First-principles data

crystal, symmetry, theory, lightness (L*), a*, b* value, C*
Hf3NiRh2InAl2, "Amm2, No. 38", DFT-r2SCAN, 77, -1, -1, 1
ScTi2GaN, "P4/mmm, No. 123", DFT-r2SCAN, 77, -1, -3, 3
Ca2CoRu3B4, P-4m2, DFT-r2SCAN, 66, 4, 2, 4
Hf5In2, "C2/m, No. 12", DFT-r2SCAN, 77, 1, 2, 2
IrPd4Al5, "P4/mmm, No. 123", DFT-r2SCAN, 73, 12, 21, 25
SrZn4, Cmcm, DFT-r2SCAN, 87, -2, 1, 3
NbV2Ru, "P4/mmm, No. 123", DFT-r2SCAN, 84, 1, 5, 5
LiHg3, "P6_3/mmc, No. 194", DFT-r2SCAN, 90, -1, 0.00, 1
Ti5Rh4Ga, "P4/mmm, No. 123", DFT-r2SCAN, 74, 2, 0.00, 2
BaNiZnGa2, "P4/mmm, No. 123", DFT-r2SCAN, 82, -1, 3, 3
Sr2Cu5Au12, "R-3m, No. 166", DFT-r2SCAN, 82, 4, 12, 13
Mg5Au4In, "P4/mmm, No. 123", DFT-r2SCAN, 95, 1, 2, 2
Y2Ni3Cu4, "Fmmm, No. 69", DFT-r2SCAN, 78, 3, 2, 3
Nb11Ru, "Immm, No. 71", DFT-r2SCAN, 83, -1, 3, 3
Sr2Zn3InAl4, P-4m2, DFT-r2SCAN, 80, 3, -1, 3
Sc3ZrNi2, "Pmc2_1, No. 26", DFT-r2SCAN, 76, 0.00, 4, 4
YScGa6, "P-6m2, No. 187", DFT-r2SCAN, 85, -2, 2, 3
SrCaZn2Ga2, "P-3m1, No. 164", DFT-r2SCAN, 83, -5, 14, 15
CuNiAsS2, Cmc21, DFT-r2SCAN, 73, 3, 1, 3
ordered Sn0.5Ge0.5Sb, "R-3m, No. 166", r2SCAN+rVV10, 95, 0.00, 0.00, 0.00
La4Ni2Ru, "I-42d, No. 122", DFT-r2SCAN, 82, 1, 2, 2
La2Au3Ga4Ge, P-4m2, DFT-r2SCAN, 79, -1, 3, 3
Zr4GaC2Sb, "P-6m2, No. 187", DFT-r2SCAN, 75, 3, 6, 7
WPd5Au4, P4/mmm, DFT-r2SCAN, 81, 3, 4, 5